Computed values

crystal, symmetry, case, functional, surface energy [J/m2]
KZnScTe3, "Cmcm, orthorhombic", (0 1 1) facet, r2SCAN, 0.30
La3Tl, "Pm-3m, cubic", (1 1 1) facet, r2SCAN, 0.75
Ho2Al3, "Fdd2, orthorhombic", (3 3 1) facet, r2SCAN, 1.29
CdGaSbTe, "R3m, rhombohedral", (10-14) facet, r2SCAN, 0.51